1. Mn2GeO4 [Pbam]: r2SCAN+U volume 10.3 A^3/atom
2. TiSi [Cmcm, no. 63], dilute Ga impurity: r²SCAN (remark: it replaces Si) enthalpy of solution at saturation 0.11 eV, volume change ΔV 2.8 Å³ per solute atom